{"formula": "gas-phase reaction TiCl3(OMe) → TiHCl3 + HCHO", "xc": "transition-state theory on ωB97M-V//PBE0-D3(BJ)", "remark": "not checked against measurements; the saddle lies below the separated products", "decadic logarithm of k∞ in s⁻¹ at a temperature of 200 °C": -15.1, "decadic logarithm of k∞ in s⁻¹ at a temperature of 300 °C": -10.0, "decadic logarithm of k∞ in s⁻¹ at a temperature of 400 °C": -6.4}
{"formula": "ligand substitution [In(H2O)6]³⁺ + H2P2O7²⁻ → [In(H2P2O7)(H2O)5]⁺ + H2O in water", "case": "ligand, in any protonation state: pyrophosphate", "xc": "r2SCAN-D4/SMD//B3LYP-D4 with no outer waters", "remark": "the same calculation in ωB97M-V/SMD missed its lab check; the method's mean absolute error on like measurements is 8.8 log units", "log K for binding at 25 °C": 18.7}
{"formula": "tetragonal barium titanium oxide", "sg": "P4mm", "case": "K on the Ba site", "xc": "r2SCAN meta-GGA", "remark": "the perfect host is probably unstable at 0 K; this charge state isn't settled", "shortest K–O bond length, q = +1 [angstrom]": 2.51, "magnitude of the K displacement from its lattice site for defect charge +1 [angstrom]": 0.15}
{"formula": "gas-phase dissociative ionization e⁻ + AlMeCl → AlMe + Cl⁺ + 2 e⁻", "xc": "ωB97M-V//ωB97X-D3(BJ)", "remark": "not checked against measurements", "thermochemical onset at 0 K [eV]": 16.49}
{"formula": "amorphous SiO2 with 4.1 OH/nm²", "case": "reaction O-H* + RuCp2 → O-Ru(C5H5)* + CpH (RuCp2 = bis(cyclopentadienyl)ruthenium) at a full inhibitor layer of trimethoxy(propyl)silane (bound by Si(nPr)(OMe)3 + H* → SiC5H13O2* + CH4O; 2.8 per nm²), 10 Pa gas pressure, 1.45 nm² cell", "xc": "transition-state theory on HSE06-D3(BJ)//r2SCAN+rVV10", "remark": "not checked against measurements; from a constrained structure, not a true saddle; one patch of a glass that a learned potential made; the final products' energy is unknown; the slab has a lower form; with estimated vibrations", "common logarithm of the net per-site reaction rate in s⁻¹ at 150 °C, competition from other reactions ignored": -65.5, "common logarithm of the net per-site reaction rate in s⁻¹ at 250 °C, competition from other reactions ignored": -53.2, "common logarithm of the net per-site reaction rate in s⁻¹ at 350 °C, competition from other reactions ignored": -44.7}
{"formula": "PhEt adsorbed on Ru(10-11)", "case": "PhEt: ethylbenzene", "xc": "rev-vdW-DF2", "remark": "this method missed its lab check", "Ead (negative = bound) [eV]": -2.81, "formation energy referenced to gas-phase CH4 and H2 [eV]": 4.69}
{"formula": "GaN with dual cation substitution by Li (8.33%) and Nb (8.33%) in the layered-hexagonal (h-BN-type) phase, layers held planar", "case": "stress-free, Ga40Li4Nb4N48 SQS supercell, one configuration", "xc": "r2SCAN+rVV10", "crystal volume per cation-sublattice site [Å3]": 22.42, "lattice parameter ratio c/a": 1.402}
{"formula": "the reaction chain-C6* → CCCCC* + C* on Co/Si-terminated CoSi(100)", "case": "chain-C6: a chain of bare carbon atoms", "xc": "harmonic transition-state theory on RPBE//rev-vdW-DF2", "remark": "the barrier may be far too high, as the path may not begin at the reactant's lowest pose", "log₁₀ of the forward rate constant kf (s⁻¹) at 200 °C": -8.9, "log₁₀ of the forward rate constant kf (s⁻¹) at 300 °C": -5.2, "log₁₀ of the forward rate constant kf (s⁻¹) at 400 °C": -2.7}
{"formula": "O(ads) on the Al-terminated (110) face of Al3Ta", "case": "least tightly bound of 3 adsorbed O per cell (4.3 per nm²), on its energetically most favorable site, with the others kept on the surface", "xc": "rev-vdW-DF2", "vertical position of O above the clean surface's outermost atoms [angstrom]": 0.68, "shortest O–Al distance [angstrom]": 1.79, "nearest-neighbor O–O distance between this atom and the rest of the layer [angstrom]": 2.78, "net Bader charge of O [e]": -1.72}
{"formula": "(011) twin boundary in C54 TiSi2 decorated with N interstitials", "case": "coverage of 0.88 solute atoms per nm², with c the longest axis and a the shortest", "xc": "r2SCAN + Landauer transport", "remark": "this method missed its lab check on pure metals' clean boundaries", "ΔγGB (specific resistance change from the clean GB) [fΩ m²]": 0.173, "area-normalized resistance [fΩ m²]": 0.996, "mean electron reflectance [%]": 37.9, "Landauer conductance per unit area [×10¹⁵ S/m²]": 0.3803}
{"formula": "homogeneous gas-phase protolytic reaction between SiH2Cl2 and H2O2 producing SiHCl2OOH and H2", "xc": "transition-state theory with Eckart tunneling on r2SCAN-D4//ωB97X-D3(BJ)", "remark": "the same calculation in ωB97M-V missed its lab check on rates", "log10 of the high-pressure-limit rate constant (cm³ molecule⁻¹ s⁻¹) at 100 °C": -29.1, "log10 of the high-pressure-limit rate constant (cm³ molecule⁻¹ s⁻¹) at 200 °C": -26.1, "log10 of the high-pressure-limit rate constant (cm³ molecule⁻¹ s⁻¹) at 300 °C": -24.0, "log10 of the high-pressure-limit rate constant (cm³ molecule⁻¹ s⁻¹) at 400 °C": -22.5}
{"formula": "unimolecular gas-phase decomposition of MoCl(NH2) to MoCl + NH2", "xc": "B2GP-PLYP-D3(BJ)//ωB97X-D3(BJ)", "remark": "not checked against measurements", "bond dissociation energy (BDE) at 0 K [eV]": 3.43}
{"formula": "O_i point defect near the interface of a-SiO2 on a-InGaZnO4", "case": "charge-dependent bonding (+1: 1 In + 1 O, -2: 3 In), 3.0 Å within a-InGaZnO4 from interface 2", "xc": "r2SCAN meta-GGA", "remark": "one site in one model; includes a wider rearrangement of the stack; not converged with the cell's size; its depth differs with its charge; the same calculation in HSE06 missed its lab check", "effective U for charge state -1 [eV]": -1.33}
{"formula": "benzotriazole adsorbed on amorphous HfO2 with 6.7 OH per nm²", "case": "coverage 0.84 per nm², intact", "xc": "ωB97M-V//r2SCAN+rVV10", "remark": "not checked against measurements; one small patch, and a learned potential made the glass", "energy of adsorption, negative when adsorption is favorable [eV]": -1.64}
{"formula": "the gas-phase reaction BH2(NH2) → BH + NH3", "xc": "transition-state theory on r2SCAN-D4//PBE0-D3(BJ)", "remark": "not checked against measurements; the saddle lies below the separated products; the program warned about an electronic state", "decadic logarithm of k∞ in s⁻¹ at a temperature of 200 °C": -39.4, "decadic logarithm of k∞ in s⁻¹ at a temperature of 300 °C": -29.5, "decadic logarithm of k∞ in s⁻¹ at a temperature of 400 °C": -22.6}
{"formula": "an isolated pair of neutral B and Rh atoms", "case": "lowest electronic state found, relative to the separate atoms", "xc": "scalar-relativistic ωB97M-V", "remark": "not checked against measurements", "potential energy of interaction with the atoms 0.125 Å apart [eV]": 10304.0, "potential energy of interaction with the atoms 0.15 Å apart [eV]": 7461.1, "potential energy of interaction with the atoms 0.2 Å apart [eV]": 4400.0, "potential energy of interaction with the atoms 0.25 Å apart [eV]": 2821.3, "potential energy of interaction with the atoms 0.3 Å apart [eV]": 1861.3, "potential energy of interaction with the atoms 0.35 Å apart [eV]": 1263.9}
{"formula": "wurtzite gallium mononitride", "sg": "P6_3mc", "case": "Ga-on-N antisite defect, charge -1, spin 1/2, about Cs symmetry, nucleus: N with 4 Ga at 1.92 to 1.96 Å, 3.28 Å from the atom with the most spin, mean of 4 alike", "xc": "r2SCAN on HSE06 geometries", "e²Qq/h (¹⁴N) [MHz]": -0.51, "site spin magnetisation (Voronoi-cell integration) [electrons]": 0.056}
{"formula": "rutile-phase TiO2 with 1 substitutional Si on the Ti sublattice per 8-formula-unit supercell", "case": "stress-free, space group C2/m, the ideal rutile cell's axes a ≤ b, single domain at 0 K and fixed strain", "xc": "DFT-LDA", "remark": "the same calculation in r2SCAN+rVV10 missed its lab check; undoped rutile TiO2 comes out much too soft", "mean static relative permittivity": 94.6, "static relative permittivity along the a axis": 80.6, "static relative permittivity along the b axis": 80.6, "static permittivity parallel to the c axis": 123}
{"formula": "bixbyite indium sesquioxide", "sg": "Ia-3", "case": "Ni on the In site, S6 site of the In sublattice, net charge +1, 1x10^20 defects per cm^3, ignoring scattering by free electrons and holes", "xc": "r2SCAN + T-matrix and Boltzmann transport", "remark": "this method missed its lab check on dopants that give free carriers; the defect's scattering is probably a little low; the change in the bonds probably reaches beyond the atoms calculated", "reduction in lattice thermal conductivity at 300 K [%]": 7.3, "additional thermal resistivity at 300 K [m K/kW]": 5.9}
{"formula": "monolayer MoS2, with one top S in 16 missing", "case": "etch step Br2(g) → Br (held as an anion, near the surface but with no covalent bond to it) + Br (on 3 Mo) (Br2 breaking its Br-Br bond), simulation box with 1.40 nm² in-plane area", "xc": "rev-vdW-DF2//r2SCAN+rVV10", "remark": "not checked against measurements", "reaction energy from separated reactants to product [eV]": -2.12}
{"formula": "elementary step CHC(O)O* + * → CO2* + CH* on Cu(111)", "xc": "harmonic transition-state theory on RPBE//rev-vdW-DF2", "log₁₀ of the forward rate constant kf (s⁻¹) at 200 °C": 7.4, "log₁₀ of the forward rate constant kf (s⁻¹) at 300 °C": 8.5, "log₁₀ of the forward rate constant kf (s⁻¹) at 400 °C": 9.3, "base-10 logarithm of the per-site reverse rate constant in s⁻¹ at 300 °C and unit coverages": 2.0}
{"formula": "the gas-phase reaction HfI4 + Si(OH)(CH3)(OSiH3)2 → Hf(OSi(CH3)(OSiH3)2)I3 + HI", "case": "second reactant: a molecular model of a silanol beside a methyl; surface modeled: a low-k organosilicate", "xc": "ωB97X-D3(BJ)", "ΔS_rxn at 298 K and 1 bar [J/(mol K)]": -40.5, "reaction zero-point energy change ΔE_ZPE [kJ mol⁻¹]": -10.5}
{"formula": "tetragonal Mg2TiIr5B2", "sg": "P4/mbm", "case": "r2SCAN-relaxed structure", "xc": "LAK + Boltzmann transport with a constant mean free path", "remark": "not checked against measurements", "transverse orbital magnetoresistance ratio averaged over three axes for field times mean free path of 100 T nm [%]": 2.8, "transverse orbital magnetoresistance ratio averaged over three axes for field times mean free path of 1000 T nm [%]": 61, "orbital Δρ/ρ (B ∥ I, three-axis average, Bℓ = 100 T nm) [%]": 1.2, "orbital Δρ/ρ (B ∥ I, three-axis average, Bℓ = 1000 T nm) [%]": 21}
{"formula": "additional F atom in a-Ti42Si8N50", "case": "in one cell, at the highest saddle of the easiest endless path, with nearby atoms Ti 2.01, Ti 2.03, Ti 2.07, N 2.30, Ti 2.49 Å away", "xc": "r2SCAN meta-GGA", "remark": "a learned potential made the glass", "net Bader charge of the fluorine atom [e]": -0.81, "approximate partial volume of F [Å3]": 4.3, "maximum host-atom displacement (N atom) [angstrom]": 0.84}